Calculations on IrCoLaGe2 (space group I-4m2) with PBEsol+SOC yield a density of states within about 0.2 eV of the Fermi level of 0.556 states/eV per atom.

With rVV10, we obtain for MnS2 (space group R-3m) (biaxially strained by +1.2% in the (0001) plane) a density of states within about 0.2 eV of the Fermi level of 0.223 states/eV per atom, a mean Fermi velocity of 1.900 10⁵ m/s, a spin polarisation near the Fermi level of -25.14 %, a largest spin moment on one atom of 2.881 μB, an energy relative to the unstrained cell of 1.760 meV/atom and a mean in-plane stress, positive in tension of 1.302 GPa. In experiments on unstrained MnS2 (pyrite, Pa-3), the ordered moment is 5 μB (for Mn).

With DFT-PBEsol, we obtain for BaSbSi (space group P-6m2) (with the lattice vectors of BaGeSi) a density of states within about 0.2 eV of the Fermi level of 0.513 states/eV per atom, a Drude plasma energy (mean over directions) of 5.867 eV, a Drude plasma energy (in the basal plane) of 6.749 eV, a Drude plasma energy (along c) of 3.488 eV, a resistivity times mean free path, ρλ (mean over directions) of 12.34 10⁻¹⁶ Ω m² and a resistivity times mean free path, ρλ (in the basal plane) of 9.717 10⁻¹⁶ Ω m².

With DFT (LDA), we obtain for LiCu (space group Pm-3m) a density of states within about 0.2 eV of the Fermi level of 0.299 states/eV per atom.

Calculations on orthorhombic WP (-2% axial strain in the [100] direction) with r²SCAN+SOC yield a density of states within about 0.2 eV of the Fermi level of 0.380 states/eV per atom, an energy relative to the unstrained cell of 4.764 meV/atom and a uniaxial stress, positive in tension of -5.345 GPa.

With DFT-PBEsol, we obtain for ZrNbCN (space group P4/mmm) a density of states within about 0.2 eV of the Fermi level of 0.358 states/eV per atom, a mean Fermi velocity of 7.875 10⁵ m/s, a Drude plasma energy (mean over directions) of 7.308 eV, a Drude plasma energy (in the basal plane) of 7.275 eV, a Drude plasma energy (along c) of 7.373 eV and a resistivity times mean free path, ρλ (mean over directions) of 7.521 10⁻¹⁶ Ω m².

With AM05, we obtain for ordered In0.5Al1.5NAs (space group P3m1) (+1% (11-20) biaxial strain, out-of-plane dimension fixed) a density of states within about 0.2 eV of the Fermi level of 0.088 states/eV per atom.

Calculations on WTi (space group I4/mmm) with DFT-PBEsol yield a density of states within about 0.2 eV of the Fermi level of 1.393 states/eV per atom.

With r²SCAN-L, we obtain for ScNbMoGa (space group P4mm) (-0.5% biaxial strain in the (110) plane) a density of states within about 0.2 eV of the Fermi level of 0.715 states/eV per atom, a mean Fermi velocity of 3.084 10⁵ m/s, an energy relative to the unstrained cell of 0.869 meV/atom and a mean in-plane stress, positive in tension of -1.093 GPa.

With DFT-HSE06, we obtain for CuAg4Si (space group P4/mmm) a density of states within about 0.2 eV of the Fermi level of 0.263 states/eV per atom.

With LDA (VWN), we obtain for BaFe2C2 (space group I4/mmm) (-3% biaxial strain in the (001) plane) a density of states within about 0.2 eV of the Fermi level of 0.876 states/eV per atom.

Calculations on Pd3Co (space group P4/mmm) (biaxially strained by -2% in the (001) plane) with DFT-r2SCAN yield a density of states within about 0.2 eV of the Fermi level of 0.906 states/eV per atom, a mean Fermi velocity of 4.159 10⁵ m/s, a spin polarisation near the Fermi level of -56.84 %, a largest spin moment on one atom of 2.213 μB, an energy relative to the unstrained cell of 7.763 meV/atom and a mean in-plane stress, positive in tension of -4.708 GPa. As measured, unstrained Pd3Co (phase not stated) has an ordered moment of 2 μB (for Co, neutron diffraction).

With HSE12s+SOC, we obtain for AlCu2Au (space group Pmmm) (with the lattice vectors of AuCu2Zn) (remark: doubtful: the k-mesh, or the interpolation on it, may be too coarse) a density of states within about 0.2 eV of the Fermi level of 0.229 states/eV per atom and a mean Fermi velocity of 11.21 10⁵ m/s.

Calculations on L12 TiPd3 (space group Pm-3m) with DFT-HSE06 yield a density of states within about 0.2 eV of the Fermi level of 0.304 states/eV per atom and a mean Fermi velocity of 3.142 10⁵ m/s.

With DFT-r2SCAN, we obtain for RbLiZnF6 (space group P312) (+0.75% uniaxial strain along [0001]) (remark: doubtful: the average over energy may be far from the value at the Fermi level itself, and can even change the other way) a density of states within about 0.2 eV of the Fermi level of 1.140 states/eV per atom.

Calculations on GaNiTi (space group P-62m) (biaxially strained by +0.5% in the (10-10) plane) with DFT-PBEsol yield a density of states within about 0.2 eV of the Fermi level of 0.658 states/eV per atom, an energy relative to the unstrained cell of 0.614 meV/atom and a mean in-plane stress, positive in tension of 1.337 GPa.

Calculations on CrIrTe (space group Cmcm) (+1.2% shear strain between [010] and [001]) with rVV10 yield a density of states within about 0.2 eV of the Fermi level of 0.432 states/eV per atom, an energy relative to the unstrained cell of 0.268 meV/atom and a shear stress of 0.344 GPa.

With optB86b-vdW, we obtain for Ru5NiCo2 (space group I4/mmm) a density of states within about 0.2 eV of the Fermi level of 1.343 states/eV per atom, a spin polarisation near the Fermi level of 1.51 % and a largest spin moment on one atom of 0.710 μB.

With DFT-PBEsol, we obtain for GaZnAu2Ba (space group I-4m2) a density of states within about 0.2 eV of the Fermi level of 0.494 states/eV per atom, a shear modulus (Hill average) of 12.95 GPa, a Young's modulus (Hill average) of 36.61 GPa, an elastic constant C11 of 93.84 GPa, an elastic constant C12 of 54.84 GPa and an elastic constant C13 of 64.29 GPa.

Calculations on AlRhCaSi2 (space group I-4m2) with LAK yield a density of states within about 0.2 eV of the Fermi level of 0.279 states/eV per atom.

With revTPSS, we obtain for GaCuIrMg (space group F-43m) a density of states within about 0.2 eV of the Fermi level of 0.371 states/eV per atom and a mean Fermi velocity of 7.896 10⁵ m/s.

With DFT-HSE06, we obtain for rock-salt HgS a density of states within about 0.2 eV of the Fermi level of 0.340 states/eV per atom and a mean Fermi velocity of 4.982 10⁵ m/s.

With vdW-DF3-opt1, we obtain for PtCuCaSi2 (space group I-4m2) (+2.4% (001) biaxial strain, out-of-plane dimension fixed) a density of states within about 0.2 eV of the Fermi level of 0.446 states/eV per atom, an energy relative to the unstrained cell of 12.07 meV/atom and a mean in-plane stress, positive in tension of 5.135 GPa.

With WC, we obtain for Ga3ZnTi2 (space group R-3m) (with the lattice vectors of Zr2ZnGa3) a density of states within about 0.2 eV of the Fermi level of 0.679 states/eV per atom.

Calculations on NaTl-type AlLi with DFT-PBEsol yield a density of states within about 0.2 eV of the Fermi level of 0.198 states/eV per atom, a mean Fermi velocity of 5.395 10⁵ m/s, a Drude plasma energy (mean over directions) of 3.029 eV and a resistivity times mean free path, ρλ (mean over directions) of 31.60 10⁻¹⁶ Ω m².

Calculations on VZrTa2Ge2 (space group I4mm) with DFT-PBEsol yield a density of states within about 0.2 eV of the Fermi level of 0.549 states/eV per atom, a shear modulus (Hill average) of 48.30 GPa, a Young's modulus (Hill average) of 131.9 GPa, an elastic constant C11 of 200.3 GPa, an elastic constant C12 of 183.8 GPa and an elastic constant C13 of 96.67 GPa.

With DFT-r2SCAN, we obtain for YScPdAg (space group Amm2) a density of states within about 0.2 eV of the Fermi level of 0.644 states/eV per atom, a mean Fermi velocity of 3.978 10⁵ m/s, a Drude plasma energy (mean over directions) of 3.783 eV and a resistivity times mean free path, ρλ (mean over directions) of 16.14 10⁻¹⁶ Ω m².

Calculations on GaPtV6 (space group Pm-3) with OFR2 (remark: doubtful) yield a density of states within about 0.2 eV of the Fermi level of 1.253 states/eV per atom.

With optB88-vdW, we obtain for TaW2 (space group Cmcm) a density of states within about 0.2 eV of the Fermi level of 0.409 states/eV per atom.

With MS0, we obtain for Au6PdHg (space group I4/mmm) (remark: doubtful) a density of states within about 0.2 eV of the Fermi level of 0.325 states/eV per atom.

Calculations on RhIrMg4Ge2 (space group P-6m2) with DFT-PBEsol yield a density of states within about 0.2 eV of the Fermi level of 0.303 states/eV per atom, a shear modulus (Hill average) of 58.26 GPa, a Young's modulus (Hill average) of 147.1 GPa, an elastic constant C11 of 219.9 GPa, an elastic constant C12 of 114.4 GPa and an elastic constant C13 of 44.36 GPa.

With DFT (LDA), we obtain for SnInCu4 (space group F-43m) a density of states within about 0.2 eV of the Fermi level of 0.232 states/eV per atom.